Formula & Symmetry & Functional & Shear modulus of elasticity [GPa] & E [GPa] \\
\hline
Ca₂K₂NClF₂ & R-3m & r2SCAN & 25 & 65 \\
molybdenum manganese carbide (MoMnC) & Pmn2₁ & r2SCAN & 111 & 281 \\